First-principles data

According to r²SCAN+U, Mo8Al7FeO24 (Pm) has a bulk modulus of 126 GPa. At the r2SCAN meta-GGA level, D019 Co3W shows a shear elastic modulus of 133 GPa and a Young's modulus (Y) of 340 GPa. According to r2SCAN meta-GGA, Mo3Ac2O12 (C2/c) has a net spin moment of 0.00 Bohr magnetons per atom. At the DD-r²SCANH with spin-orbit coupling level, KWO3F (P21/m) shows a theoretical E_gap of 7.29 eV. At the r²SCAN+D4 level, Ta5SeS2 (P4/nmm) shows an atomic volume of 18.1 Å^3/atom. According to r2SCAN meta-GGA, InGd3S6 (Pnnm) has a formation energy per atom of -1.97 eV per atom. According to r2SCAN meta-GGA, Al6W24BaB24 (P-42m) has a net spin moment of 0.00 Bohr magnetons per atom. According to r2SCAN meta-GGA, Sn8Ga7Ti20 (Cmcm) (remark: the magnetic order is undecided) has a net spin moment of 0.00 Bohr magnetons per atom.